Computed values

IrSbXeF₁₂ (space group #9)
functional: r²SCAN+rVV10
Néel temperature: 4.1 K
mean-field estimate of the ordering temperature: 10 K
Curie-Weiss temperature θCW: -10 K
magnon energy bandwidth: 2.6 meV
maximum spin wave speed c_max: 1.6 km/s

ZnGe2VO6 (space group P21/c)
functional: r2SCAN meta-GGA
Néel temperature: 46 K
mean-field estimate of the ordering temperature: 230 K
Curie-Weiss temperature θCW: -228 K
magnon energy bandwidth: 41 meV
maximum spin wave speed c_max: 16 km/s
spin-wave velocity along the slowest direction: 4.1 km/s

CaLaAgFeO₆ (space group #1)
functional: r²SCAN+U
Néel temperature: 41 K
mean-field estimate of the ordering temperature: 80 K
Curie-Weiss temperature θCW: -111 K

Ba2LaCu2NbO8 (space group I4/mcm)
functional: r2SCAN meta-GGA
Néel temperature: 200 K
mean-field estimate of the ordering temperature: 350 K
Curie-Weiss temperature θCW: -296 K
magnon energy bandwidth: 399 meV
maximum spin wave speed c_max: 130 km/s